Calculations on Te replacing Se at the I_2 fault, (0001) plane, in CdSe (P6_3mc) (charge state 0) with r2SCAN (VASP) yield a Bader charge of Te (on the site nearest the fault plane) of -0.6 e, a shortest Te-Cd distance (on the site nearest the fault plane) of 2.798 Å, a displacement of Te off its site (on the site nearest the fault plane) of 0.00 Å, a Bader charge of Te (far from the fault) of -0.6 e, a shortest Te-Cd distance (far from the fault) of 2.799 Å and a displacement of Te off its site (far from the fault) of 0.00 Å.
With r2SCAN on r2SCAN+rVV10 geometries, we obtain for a Te atom (in C3H9ClSbSiTe; bonded to Si and Sb) of the adsorbed product of the step O-SbCl2* + Te(SiMe3)2 → O-SbCl(Te(SiMe3))* + SiMe3Cl (earlier: SbCl3 binds at O-H and loses Cl as HCl) on (101) surface of α-cristobalite SiO2 with a single-silanol density of 4.9 nm⁻² (surface coverage 0.61 nm⁻²) (remark: the product may have lower forms; less sure, as electrons probably drifted into a level that the hole pulls down) a Bader charge of Te (with the core hole, counting its charge) of -0.42 e and an adsorbate's gain of Bader electrons with the core hole (which overstates the charge transfer) of 0.15.